DFT results

| crystal | case | functional | remark | ΔE of reaction with adsorbates at infinite separation [eV] |
|---|---|---|---|---|
| Al(CH3)2* + RuF5* → Al(CH3)2F* + RuF4* step on the (110) surface of RuAl with mixed Al/Ru termination | - | optB88-vdW//rev-vdW-DF2 | this method puts whole depositions too far uphill | -1.66 |
| the reaction SiH3CH3* → CH3* + SiH3* on Si-terminated tetragonal MoSi2(112) precovered with 5.6 I per nm² | 1.24 nm² cell | r2SCAN+rVV10//rev-vdW-DF2 | not checked against measurements; the surface itself rearranges; the search may have missed a lower arrangement of the layer | 0.25 |